Q: What does r²SCAN+rVV10 give for atomic Br adsorbed on bare monoclinic HfO<sub>2</sub>(-111) (θ = 0.76 nm⁻²)?
A: The shortest bond from adsorbate Br to surface Hf is 2.83 Å.